DFT results

We ran PBEsol on Fe₁/h-BN monolayer (single adatom) (not reacted with the substrate) (remark: the same calculation in r2SCAN+rVV10 missed its lab check) and found that its binding energy against the free atom (positive if bound) is 0.57 eV.